Computed values

amorphous HfO2 with 6.7 OH per nm², inhibitor layer of (dimethylamino)dimethyl(3,3,3-trifluoropropyl)silane (bound by SiMe2(C2H4CF3)(NMe2) + H* → SiC5H10F3* + C2H7N), 1.19 nm² cell / ωB97M-V//r2SCAN+rVV10 (remark: r2SCAN+rVV10 missed its lab check on layers' densities and losses; one patch of a glass that a learned potential made) / saturation packing density, limited by available sites or by a loss of over 0.5 eV in energy gain relative to the first molecule 1.7 molecules per nm²
clean (110) facet of W, inhibitor layer of benzenethiol (bound by PhSH → C6H5S* + ½ H2), lateral cell area: 1.48 nm² / RPBE//r2SCAN+rVV10 (remark: r2SCAN+rVV10 missed its lab check on layers' densities and losses) / saturation packing density, limited by available sites or by a loss of over 2.0 eV in energy gain relative to the first molecule 2.0 molecules per nm²
bare cubic TaN(100), distorted, inhibitor layer of 3-hexyne (bound by hexyne → C6H9* + ½ H2), 1.54 nm² cell / RPBE//r2SCAN+rVV10 (remark: r2SCAN+rVV10 missed its lab check on layers' densities and losses; its electronic state is in doubt) / saturation packing density, limited by available sites or by a loss of over 1.5 eV in energy gain relative to the first molecule 2.6 molecules per nm²
amorphous Si₃N₄ film surface with NH₂ and NH site densities of 4.3 and 4.3 nm⁻², respectively, inhibitor layer of octylphosphonic acid (bound by OctPO3H2 + NH2* → PC8H18O3* + NH3), lateral cell area: 1.16 nm² / HSE06-D3(BJ)//r2SCAN+rVV10 (remark: r2SCAN+rVV10 missed its lab check on layers' densities and losses; one patch of a glass that a learned potential made; the slab has a lower form) / saturation packing density, limited by available sites or by a loss of over 0.9 eV in energy gain relative to the first molecule 4.3 molecules per nm²
clean (101̄0) facet of Ru, inhibitor layer of (dimethylamino)trimethylsilane (bound by SiMe3(NMe2) → SiC5H14N* + ½ H2), lateral cell area: 0.92 nm² / r2SCAN+rVV10 (remark: this method missed its lab check on layers' densities and losses) / saturation packing density, limited by available sites or by a loss of over 1.3 eV in energy gain relative to the first molecule 2.2 molecules per nm²
pristine TiN(100), inhibitor layer of phenylphosphonic acid (bound by PhPO3H2 → PC6H6O3* + ½ H2), lateral cell area: 1.78 nm² / RPBE//r2SCAN+rVV10 (remark: r2SCAN+rVV10 missed its lab check on layers' densities and losses; its electronic state is in doubt) / saturation packing density, limited by available sites or by a loss of over 2.0 eV in energy gain relative to the first molecule 3.9 molecules per nm²
Si₀.₅Ge₀.₅(100) with OH on each dimer's Si and H on its Ge, on alternate sides of the row, inhibitor layer of butanethiol (bound by BuSH → C4H9S* + H*, opening a bond of the surface), lateral cell area: 1.22 nm² / HSE06-D3(BJ)//r2SCAN+rVV10 (remark: r2SCAN+rVV10 missed its lab check on layers' densities and losses; one more molecule would fit; this layer may not form) / saturation packing density, limited by available sites or by a loss of over 0.5 eV in energy gain relative to the first molecule 1.6 molecules per nm²